According to HSE06, the (112̄0) surface of CdHgSSe [R3m] (4.2 Å thick film) has an ionization potential of 6.15 eV.
At the PBE+D3(BJ) level, ordered GaTe₀.₅Se₀.₅ [Cm] shows a formation energy of -0.43 eV per atom.
According to MACE-MPA-0 (machine-learned potential), ordered ZnTe₀.₂₅Se₀.₇₅ [P4̄3m] has a longitudinal speed of sound in a polycrystal of 4.047 km/s, a transverse speed of sound in a polycrystal of 2.144 km/s and an elastic Debye temperature of 243.2 K.
According to PBE, the (110) surface of thortveitite-type Cd₂O₇V₂ (11.1 Å thick film) has a mean distance to the nearest neighbour of 1.817 Å, a distance between the film's outermost nuclei of 10.08 Å and a shortest distance between two atoms of 1.702 Å.
At the MACE-MPA-0 (machine-learned potential) level, C₂GeO₂S₂Si₃ [P1] shows a bulk modulus of 44 GPa.
According to PBEsol, the (110) surface of alpha-Li₂O (4.9 Å thick film) has a theoretical smallest direct gap of 3.240 eV.
At the LAK level, the point defect Hf_Zr in Ni₄ZnZr [F4̄3m] (1-in-4 replacement) shows a density of states within about 0.4 eV of the Fermi level of 0.650 states/eV per atom.
At the PBE level, the (001) surface of pseudobrookite-type MgO₅Ti₂ (10.1 Å thick film) shows a theoretical band gap of 2.18 eV. In the lab, bulk MgO5Ti2 (Cmcm) shows a band gap of 3.6 eV (298 K).
According to PBEsol, the (010) surface of Pb3S2Se [Immm] (12.0 Å film) has an ionization potential of 4.45 eV.
At the PBE level, the point defect Li_Ag (site 2 of 3) in Ag₅Au [P3̄m1] (1-in-20 replacement) (remark: doubtful: it includes the strain energy of another functional's geometry) shows a substitution energy of -0.62 eV.
According to PBE, the (100) surface of BiSn [I4̄m2] (18.6 Å thick film) has a mean distance to the nearest neighbour of 3.155 Å, a distance between the film's outermost nuclei of 15.90 Å and a shortest distance between two atoms of 3.119 Å.
At the PBE level, CrKS₇Sb₂ [C2] shows a net magnetic moment of 0.27 μB per atom.
At the PBEsol level, the (110) surface of NaCl-type MgTe (8.4 Å thick film) shows a surface energy of 0.52 J/m².
According to optB88-vdW, a 2D form of BiSbSnTe₄ [R3m] (1L) (remark: doubtful: it includes the strain energy of another functional's geometry) has a formation energy of -0.16 eV per atom.
According to r2SCAN, ordered Ge₀.₂₅Si₀.₇₅ [P2/m] (remark: doubtful: it includes the strain energy of another functional's geometry) has a formation energy of 0.02 eV per atom.
According to PBEsol, In substituting for Si (3-fold site) in Si2CGe [Pmn21] (25% In) (remark: doubtful) has a density of states within about 0.4 eV of the Fermi level of 0.095 states/eV per atom.